First-principles data

AuBa₃P (space group P2₁/m) by r2SCAN+rVV10 -> mean Bader charge (Ba) 1.03 e, mean Bader charge (Au) -1.22 e, mean Bader charge (P) -1.88 e